Calculated properties

At the RPBE//rev-vdW-DF2 level, the dissociation of adsorbed CO into C and O adatoms on Rh(111) with 4.0 preadsorbed C atoms per nm² (A = 1.01 nm²) (remark: the layer rearranges into a higher form than its reference, and a lower one may exist) shows an energy barrier for the surface reaction from the adsorbed initial state of 3.60 eV, an activation energy of the reverse reaction from the separately adsorbed products of 1.60 eV, an ETS − E(gas-phase reactant) of 2.18 eV and a ΔETS relative to the clean surface (gas-phase reference for both) of 0.72 eV.

According to r2SCAN+rVV10//rev-vdW-DF2, the reaction BHOC(CH3)(CHC(CH3)(O))* → acac* + BH* on Ru(10-15) (acac: acetylacetonate) (remark: the same calculation in rev-vdW-DF2 missed its lab check) has an energy barrier for the surface reaction from the adsorbed initial state of 0.58 eV.

At the optB88-vdW//rev-vdW-DF2 level, the surface reaction CH2CO_ads → CH2_ads + CO_ads over Ir(211) (remark: the same calculation in rev-vdW-DF2 missed its lab check; the saddle is mainly another motion than the bond's breaking) shows an energy barrier for the surface reaction from the adsorbed initial state of 0.05 eV and an ETS − E(gas-phase reactant) of -2.12 eV.

According to r2SCAN+rVV10//rev-vdW-DF2, dissociation of adsorbed cyclo[CCCCHCH(O)CH] into cyclo[CCCCCH(O)CH]* and H* on Mo(110) (remark: the same calculation in rev-vdW-DF2 missed its lab check) has an energy barrier for the surface reaction from the adsorbed initial state of 0.79 eV.

According to rev-vdW-DF2, the decomposition of SiH2Cl* into SiHCl* and H* over the Mo/Si-terminated (110) facet of MoSi2 in its tetragonal phase (remark: this method missed its lab check) has an energy barrier for the surface reaction from the adsorbed initial state of 0.24 eV.

According to r2SCAN+rVV10//rev-vdW-DF2, Al(CH3)3Br(ads) → Al(CH3)2Br(ads) + CH3(ads) on Al3Ta(110) with Al termination (remark: the same calculation in rev-vdW-DF2 missed its lab check) has an energy barrier for the surface reaction from the adsorbed initial state of 0.44 eV.